First-principles data

When tetragonal CaFe2SiP (space group I4mm, No. 107) is calculated with MACE-MPA-0 (machine-learned potential) (remark: without LO-TO splitting), the highest phonon wavenumber at q = 0 (without LO–TO splitting) is 369 1/cm.
We ran r²SCAN on orthorhombic Cs2HgCl (space group Cmcm, No. 63) (remark: without LO-TO splitting) and found that its highest phonon wavenumber at q = 0 (without LO–TO splitting) is 118 1/cm.
We ran r²SCAN on rhombohedral MgBi2HfO6 (space group R3, No. 146) ([11-20]–[0001] shear strain: +1.5%) (remark: without LO-TO splitting) and found that its highest phonon wavenumber at q = 0 (without LO–TO splitting) is 696 1/cm.
We ran GGA-PBEsol on tetragonal Zr6Ti4CuAg (space group I4/mmm, No. 139) (remark: without LO-TO splitting) and found that its highest phonon wavenumber at q = 0 (without LO–TO splitting) is 230 1/cm.
We ran EAM (force field) on rhombohedral NiPt (space group R-3m, No. 166) (+1.5% biaxial strain parallel to (10-10)) (remark: without LO-TO splitting) and found that its highest phonon wavenumber at q = 0 (without LO–TO splitting) is 244 1/cm.
We ran GGA-PBEsol on tetragonal LuMgNO (space group P4/mmm, No. 123) (+3% biaxial strain parallel to (110)) (remark: without LO-TO splitting) and found that its highest phonon wavenumber at q = 0 (without LO–TO splitting) is 469 1/cm.
When trigonal SrBi2O6 (space group P-31m, No. 162) (+4.5% biaxial strain parallel to (10-10), zero out-of-plane strain) is calculated with r²SCAN (remark: without LO-TO splitting), the highest phonon wavenumber at q = 0 (without LO–TO splitting) is 541 1/cm.
When Co2MnSb (space group Fm-3m) (on the lattice of Co2MnGa) is calculated with GGA-PBEsol (remark: without LO-TO splitting), the highest phonon wavenumber at q = 0 (without LO–TO splitting) is 318 1/cm.
We ran HSE on orthorhombic Sc2Ru3Al (space group Cmmm, No. 65) (remark: without LO-TO splitting) and found that its highest phonon wavenumber at q = 0 (without LO–TO splitting) is 315 1/cm.
We ran GGA-PBEsol on α-lithium iodate (-0.8% biaxial strain parallel to (0001)) (remark: without LO-TO splitting) and found that its highest phonon wavenumber at q = 0 (without LO–TO splitting) is 779 1/cm. When unstrained LiIO3 (P63) is measured, the highest zone-centre phonon is 848 cm⁻¹ (single crystal, E1 polar mode, Raman).
We ran MACE-MPA-0 (machine-learned potential) on rhombohedral La2GaSe (space group R-3m, No. 166) (remark: without LO-TO splitting) and found that its highest phonon wavenumber at q = 0 (without LO–TO splitting) is 146 1/cm.
When La3In2 (space group Immm) (-3.6% biaxial strain in the (010) plane, other dimensions held) is calculated with r²SCAN (remark: without LO-TO splitting), the highest phonon wavenumber at q = 0 (without LO–TO splitting) is 165 1/cm.
We ran GGA-PBEsol on tetragonal CaAg5Mg (space group I-4m2, No. 119) (remark: without LO-TO splitting) and found that its highest phonon wavenumber at q = 0 (without LO–TO splitting) is 291 1/cm.
When In5As3Sb2 (space group Imm2) is calculated with PET-MAD-S 1.6 (machine-learned potential) (remark: without LO-TO splitting), the highest phonon wavenumber at q = 0 (without LO–TO splitting) is 216 1/cm.
We ran rev-vdW-DF2 on orthorhombic Lu2S2Se (space group Immm, No. 71) (remark: without LO-TO splitting) and found that its highest phonon wavenumber at q = 0 (without LO–TO splitting) is 320 1/cm.
We ran PET-OMAD-S (machine-learned potential) on tetragonal LaGa2Ge2 (space group I4/mmm, No. 139) (remark: without LO-TO splitting) and found that its highest phonon wavenumber at q = 0 (without LO–TO splitting) is 220 1/cm.